According to r2SCAN+U, Cd5V3O(PO4)6 (C2/c, no. 15) has a theoretical least direct gap of 1.69 eV.

At the r2SCAN+rVV10 level, PaTl2Po3 (C2/m, no. 12) shows a formation energy of -0.48 eV/atom.